{"formula": "W2MoReS8", "sg": "P-6m2", "xc": "rev-vdW-DF2", "formation energy [eV per atom]": -0.84}
{"formula": "hexagonal CSi5", "sg": "P-6m2", "case": "ε_biax = +0.5% in the (0001) plane", "xc": "DFT (LDA)", "calculated band gap [eV]": 0.00}